Calculated properties

At the rev-vdW-DF2 level, detachment of (CH3)3CN from the W adatom of W((CH3)3CN)* on W(110), with (CH3)3CN remaining on the surface shows a W-C distance in the transition state (breaking bond) of 3.68 Å, a magnitude of the transition state's imaginary frequency (rigid slab) of 60 cm-1 and a zero-point correction to the forward barrier of 0.00 eV.